{"compound": "triclinic Bi8Zn16V7SbO48", "space_group": "P1, triclinic", "method": "DFT-r2SCAN", "formation energy per atom [eV per atom]": -1.9}
{"compound": "Y3ZrN4", "space_group": "Pm-3m", "method": "DFT-r2SCAN", "formation energy per atom [eV per atom]": -1.9}